Calculated properties

[optB88-vdW//rev-vdW-DF2] Cl-transfer step from adsorbed SiCl2CH3 to the Ru(0001) surface, SiCl2CH3* → SiClCH3* + Cl* (remark: not checked against measurements): reaction energy (each species adsorbed separately) = -0.72 eV
[rev-vdW-DF2] surface reaction CH3C(C)CH2(ads) + O(ads) → CH3C(C)CH(ads) + OH(ads) on Mo(110) (remark: not checked against measurements): reaction energy (each species adsorbed separately) = 0.60 eV